Calculated properties

Calculations on HfAs (space group No. 194) with DFT-PBE yield a formation energy from the elements of -0.95 eV/atom.

With r²SCAN+rVV10, we obtain for Ba$_3$BN$_3$ (space group No. 123) a formation energy from the elements of -1.06 eV/atom.

Calculations on C$_3$N$_3$Br$_3$ (space group No. 15) with r²SCAN+rVV10 yield a formation energy from the elements of 0.19 eV/atom. Experiment gives BrCN (Pmmn) a formation enthalpy of 32.5 kcal/mol, or 0.47 eV/atom (298 K, alkaline hydrolysis calorimetry).

With DFT-r2SCAN, we obtain for ordered Hf$_{0.75}$Zr$_{0.25}$C (space group No. 221) a formation energy from the elements of -1.06 eV/atom.

Calculations on ordered Na$_{0.5}$Li$_{0.5}$Au$_2$ (space group No. 216) with DFT-r2SCAN yield a formation energy from the elements of -0.36 eV/atom.

Calculations on CsCdTl$_3$ (space group No. 107) with DFT-r2SCAN yield a formation energy from the elements of -0.10 eV/atom.

Calculations on LiF (space group No. 223) with DFT-r2SCAN yield a formation energy from the elements of -3.10 eV/atom. Experimentally, LiF (Fm-3m) has a formation enthalpy of -145.57 kcal/mol (298 K).

Calculations on double perovskite Ba$_2$FeWO$_6$ (space group No. 225) with DFT-r2SCAN yield a formation energy from the elements of -2.66 eV/atom.

Calculations on CaMgZnN$_2$ (space group No. 10) with DFT-r2SCAN yield a formation energy from the elements of -0.78 eV/atom.

With r²SCAN+U+rVV10, we obtain for MnTi$_2$Cl$_6$ (space group No. 12) a formation energy from the elements of -1.80 eV/atom.

Calculations on BaLuO$_2$Cl (space group No. 63) with DFT-HSE06 yield a formation energy from the elements of -3.14 eV/atom.

Calculations on Ni$_4$CrCl$_{10}$ (space group No. 2) with r²SCAN+U+rVV10 yield a formation energy from the elements of -1.09 eV/atom.

Calculations on rock-salt ZrC (space group Fm-3m) with DFT-r2SCAN yield a formation energy from the elements of -1.00 eV/atom. Measurements on it find a formation enthalpy of -181.7 kJ/mol (B1, 298 K).

With DFT-r2SCAN, we obtain for Cs$_3$BiF$_6$ (space group No. 223) a formation energy from the elements of -2.77 eV/atom.

Calculations on NiZr2S4 (space group R-3m) with r²SCAN+rVV10 yield a formation energy from the elements of -1.50 eV/atom.

With r²SCAN+rVV10, we obtain for BaMgCdAs$_2$ (space group No. 119) a formation energy from the elements of -0.94 eV/atom.